First-principles data

| crystal | space group | theory | result |
|---|---|---|---|
| Cs$_{7}$Au$_{4}$At | Cm, monoclinic | DFT-r2SCAN | 5p orbital population per Cs atom (occupied states) 6.0; occupied Cs 5p band center relative to the Fermi level -10.89 eV; 5d orbital population per Au atom (occupied states) 9.9; occupied Au 5d band center relative to the Fermi level -4.22 eV; 6p orbital population per At atom (occupied states) 5.7; occupied At 6p band center relative to the Fermi level -4.10 eV |
| Ba$_{2}$CrO$_{5}$ | C2/m, monoclinic | DFT-r2SCAN | 5p orbital population per Ba atom (occupied states) 5.9; occupied Ba 5p band centre relative to the VBM -11.02 eV; 3d orbital population per Cr atom (occupied states) 3.9; occupied Cr 3d band centre relative to the VBM -5.29 eV; 2p orbital population per O atom (occupied states) 4.9; occupied O 2p band centre relative to the VBM -3.17 eV |